formula; symmetry; system; functional; remark; result
NaCl-type BaS; -; -; rSCAN; -; "shear modulus (Hill average) 26.45 GPa; Young's modulus (Hill average) 66.22 GPa; elastic constant C11 99.75 GPa; elastic constant C12 16.82 GPa; elastic constant C44 19.42 GPa"
VN; P63/mmc; at 9 GPa; BLYP; doubtful; mean Fermi velocity 2.207 10⁵ m/s
NaLiFe2F6; Amm2; -0.5% uniaxial strain along [100]; PBEsol; -; "largest spin moment on one atom 3.642 μB; energy relative to the unstrained cell 0.125 meV/atom; uniaxial stress, positive in tension -0.504 GPa"
ordered Mo₀.₅W₀.₅S₂; -; two-dimensional crystal; PBE; -; electron affinity 4.00 eV